Calculations on niobium indium carbide MAX phase (r2SCAN structure) with LAK + Boltzmann transport with a constant mean free path (remark: the same calculation in r2SCAN missed its lab check) yield an ordinary weak-field Hall coefficient at 295 K (negative if electron-like) (field along a) of -1.02 ×10⁻¹⁰ m³/C, an ordinary weak-field Hall coefficient at 295 K (negative if electron-like) (field along c) of 0.742 ×10⁻¹⁰ m³/C and an ordinary weak-field Hall coefficient at 295 K (negative if electron-like) (averaged over directions) of -0.431 ×10⁻¹⁰ m³/C.

Calculations on LuCu4Al8 [I4/mmm] (r2SCAN structure) with HSE06 + Boltzmann transport with a constant mean free path (remark: the same calculation in r2SCAN missed its lab check; a component's sign depends on the scattering that is assumed) yield an ordinary weak-field Hall coefficient at 295 K (negative if electron-like) (field along a) of 2.77 ×10⁻¹⁰ m³/C, an ordinary weak-field Hall coefficient at 295 K (negative if electron-like) (field along c) of -1.09 ×10⁻¹⁰ m³/C and an ordinary weak-field Hall coefficient at 295 K (negative if electron-like) (averaged over directions) of 1.48 ×10⁻¹⁰ m³/C.

With LAK + Boltzmann transport with a constant relaxation time, we obtain for Hf3Ni7 [P-1] (r2SCAN structure, axes a < b < c) (remark: the same calculation in r2SCAN missed its lab check on Hall coefficients for a constant mean free path) an ordinary weak-field Hall coefficient at 295 K (negative if electron-like) (averaged over directions) of 4.10 ×10⁻¹⁰ m³/C.

With LAK + Boltzmann transport with a constant mean free path, we obtain for RuSb [Pnma] (r2SCAN structure, axes b < a < c) (remark: the same calculation in r2SCAN missed its lab check; a component's sign depends on the scattering that is assumed) an ordinary weak-field Hall coefficient at 295 K (negative if electron-like) (field along a) of 2.44 ×10⁻¹⁰ m³/C, an ordinary weak-field Hall coefficient at 295 K (negative if electron-like) (field along b) of 0.670 ×10⁻¹⁰ m³/C, an ordinary weak-field Hall coefficient at 295 K (negative if electron-like) (field along c) of 1.71 ×10⁻¹⁰ m³/C and an ordinary weak-field Hall coefficient at 295 K (negative if electron-like) (averaged over directions) of 1.61 ×10⁻¹⁰ m³/C.

Calculations on MoB [I41/amd] (r2SCAN structure) with LAK + Boltzmann transport with a constant mean free path (remark: the same calculation in r2SCAN missed its lab check) yield an ordinary weak-field Hall coefficient at 295 K (negative if electron-like) (field along a) of -1.15 ×10⁻¹⁰ m³/C, an ordinary weak-field Hall coefficient at 295 K (negative if electron-like) (field along c) of -0.677 ×10⁻¹⁰ m³/C and an ordinary weak-field Hall coefficient at 295 K (negative if electron-like) (averaged over directions) of -0.994 ×10⁻¹⁰ m³/C.

With r2SCAN+SOC + Boltzmann transport with a constant mean free path, we obtain for NiAs-type nickel bismuthide (r2SCAN structure) (remark: the same calculation in r2SCAN missed its lab check) an ordinary weak-field Hall coefficient at 295 K (negative if electron-like) (field along a) of -0.378 ×10⁻¹⁰ m³/C, an ordinary weak-field Hall coefficient at 295 K (negative if electron-like) (field along c) of -1.82 ×10⁻¹⁰ m³/C and an ordinary weak-field Hall coefficient at 295 K (negative if electron-like) (averaged over directions) of -0.859 ×10⁻¹⁰ m³/C.

Calculations on Zr2PbC MAX phase (r2SCAN structure) with r2SCAN + Boltzmann transport with a constant mean free path (remark: this method missed its lab check; so anisotropic that a polycrystal's value can lie far from the mean) yield an ordinary weak-field Hall coefficient at 295 K (negative if electron-like) (field along a) of -3.10 ×10⁻¹⁰ m³/C, an ordinary weak-field Hall coefficient at 295 K (negative if electron-like) (field along c) of -2.01 ×10⁻¹⁰ m³/C and an ordinary weak-field Hall coefficient at 295 K (negative if electron-like) (averaged over directions) of -2.74 ×10⁻¹⁰ m³/C.

Calculations on HfPdSi [#62] (r2SCAN structure, axes b < a < c) with r2SCAN + Boltzmann transport with a constant relaxation time (remark: this method missed its lab check on Hall coefficients for a constant mean free path; its Fermi surface is small, so slight doping could change this greatly; the mean Hall coefficient's sign depends on the scattering that is assumed) yield an ordinary weak-field Hall coefficient at 295 K (negative if electron-like) (field along a) of -96.0 ×10⁻¹⁰ m³/C, an ordinary weak-field Hall coefficient at 295 K (negative if electron-like) (field along b) of 73.4 ×10⁻¹⁰ m³/C, an ordinary weak-field Hall coefficient at 295 K (negative if electron-like) (field along c) of 2.49 ×10⁻¹⁰ m³/C and an ordinary weak-field Hall coefficient at 295 K (negative if electron-like) (averaged over directions) of -6.72 ×10⁻¹⁰ m³/C.

With HSE06 + Boltzmann transport with a constant relaxation time, we obtain for WC-type NbN [P-6m2] (r2SCAN structure) (remark: the same calculation in r2SCAN missed its lab check on Hall coefficients for a constant mean free path; its Fermi surface is small, so slight doping could change this greatly) an ordinary weak-field Hall coefficient at 295 K (negative if electron-like) (field along a) of 407 ×10⁻¹⁰ m³/C, an ordinary weak-field Hall coefficient at 295 K (negative if electron-like) (field along c) of 321 ×10⁻¹⁰ m³/C and an ordinary weak-field Hall coefficient at 295 K (negative if electron-like) (averaged over directions) of 378 ×10⁻¹⁰ m³/C.

With HSE06 + Boltzmann transport with a constant mean free path, we obtain for RhSn4 [#142] (r2SCAN structure) (remark: the same calculation in r2SCAN missed its lab check; a component's sign depends on the scattering that is assumed) an ordinary weak-field Hall coefficient at 295 K (negative if electron-like) (field along a) of 2.25 ×10⁻¹⁰ m³/C, an ordinary weak-field Hall coefficient at 295 K (negative if electron-like) (field along c) of -2.46 ×10⁻¹⁰ m³/C and an ordinary weak-field Hall coefficient at 295 K (negative if electron-like) (averaged over directions) of 0.682 ×10⁻¹⁰ m³/C.

With r2SCAN + Boltzmann transport with a constant relaxation time, we obtain for BaPdAs2 [Cmcm] (r2SCAN structure, axes c < a < b) (remark: this method missed its lab check on Hall coefficients for a constant mean free path; may not be converged; so anisotropic that a polycrystal's value can lie far from the mean) an ordinary weak-field Hall coefficient at 295 K (negative if electron-like) (field along a) of -4.93 ×10⁻¹⁰ m³/C, an ordinary weak-field Hall coefficient at 295 K (negative if electron-like) (field along b) of 1.11 ×10⁻¹⁰ m³/C, an ordinary weak-field Hall coefficient at 295 K (negative if electron-like) (field along c) of 7.98 ×10⁻¹⁰ m³/C and an ordinary weak-field Hall coefficient at 295 K (negative if electron-like) (averaged over directions) of 1.39 ×10⁻¹⁰ m³/C.

Calculations on Y2Cu2In [#127] (r2SCAN structure) with PBEsol + Boltzmann transport with a constant relaxation time (remark: the same calculation in r2SCAN missed its lab check on Hall coefficients for a constant mean free path) yield an ordinary weak-field Hall coefficient at 295 K (negative if electron-like) (field along a) of 0.341 ×10⁻¹⁰ m³/C, an ordinary weak-field Hall coefficient at 295 K (negative if electron-like) (field along c) of 1.71 ×10⁻¹⁰ m³/C and an ordinary weak-field Hall coefficient at 295 K (negative if electron-like) (averaged over directions) of 0.798 ×10⁻¹⁰ m³/C.